Q: What does rev-vdW-DF2 give for an ordered monolayer of the phosphonic acid C12H27O3P (R-PO(OH)2 → RPO3H* + ½ H2, R = dodecyl) on bare Pt(111) (4.28 molecules per nm², 2 per cell) (remark: this kind of calculation missed its lab check)?
A: The monolayer thickness (from the uncoated surface's top atom to the molecules', not counting H) is 14.4 Å.